Simulation summary

Task: estimate the PBEsol on r²SCAN geometries result for interstitial O (1.9 Å into the monoclinic HfO2(010) from the electrode's outer plane; nearest its centre are O at 0.0 Å, Pt at 2.0 Å and Hf at 2.1 Å) in a stack of monoclinic-phase HfO2(010) between two Pt(111) electrodes (remark: atoms' shifts narrowly missed their lab check; one small model of the interface).
Answer: mean initial-state Pt 4f core-electron binding energy shift (ΔCEBE) induced by the defect on 2 atoms lying 3.4 Å from its centre -0.06 eV, initial-state shift in the 4f binding energy of one platinum atom caused by the defect centered 3.5 Å away -0.04 eV and initial-state shift in the 1s binding energy of one oxygen atom caused by the defect centered 3.5 Å away -0.05 eV